First-principles data

r2SCAN ΔSCF on r2SCAN+rVV10 geometries run on bare TiN(100), N atom (in C6H18N3Sn; bonded to 2 C and Sn, and to Ti of the surface; one of 2 alike) of reacted Sn(NMe2)4 (split into C6H18N3Sn (on Ti) and C2H6N (on Ti)), coverage 0.86 per nm² (remark: not checked against measurements; other products may be lower; the hole is probably overscreened in this small cell) finished: N 1s binding energy shift with respect to N bound to 2 C and one Sn in gas-phase TDMASn after adding the work function of the adsorbate-free surface = -1.82 eV, final-state (screening) part of the N 1s shift (relative to N bonded to 2 C and Sn in gaseous Sn(NMe2)4, after adding the adsorbate-free surface's work function) = -1.89 eV